First-principles data

According to a fit to the RPA's screening (on r²SCAN's bands), alpha-CsCl has a screening parameter μ of 1.27 Å⁻¹.

At the a fit to the RPA's screening (on r²SCAN's bands) level, orthorhombic Be1 H5 K3 (space group Pnma) shows a screening parameter μ of 1.20 Å⁻¹.